* Ti$_{3}$PtS$_{8}$ (space group P$\bar{3}$m1), constrained to the Hf$_{3}$PtS$_{8}$ lattice: HSE06+D3 mean nearest-neighbour distance 2.440 Å, average nearest-neighbor distance at the 6-coordinate Ti site 2.458 Å
* LuNiGa$_{5}$ (space group P4/mmm), +4.5% (001) biaxial strain, out-of-plane dimension fixed: r2SCAN mean nearest-neighbour distance 2.666 Å, shortest Ni–neighbor distance in the first coordination shell 2.542 Å, longest Ni–X distance (X = first-shell neighbor) 2.542 Å